DFT results

* rubidium hydrosulfide (11-20) surface (space group R3m, No. 160), 15.5 Å film: r2SCAN+D3(BJ) ionization energy 4.85 eV
* MgCd5Te6 (010) surface (space group Cm, No. 8), 13.7 Å film: r2SCAN+D3(BJ)-ATM ionization energy 5.68 eV
* AgBS2, (001)-cut slab, about 9 Å thick (on the ordered crystal's own axes): WC ionization energy 5.94 eV
* MgCd2Zn2Se5 (11-20) surface (space group R3m, No. 160), 8.3 Å film: GGA-PBEsol ionization energy 5.79 eV